With r²SCAN+rVV10, we obtain for In4Ag (P4/mcc) a crystallographic density D_x of 7.82 g/cm3, a formation energy with respect to competing phases of 30 meV per atom, a cohesive energy of 2.75 eV per atom and a density of states at the Fermi energy of 0.41 per eV per atom.
With vdW-DF-cx, we obtain for TaSeS (P3m1) a crystallographic density D_x of 8.10 g/cm3 and a density of states at the Fermi energy of 0.51 per eV per atom.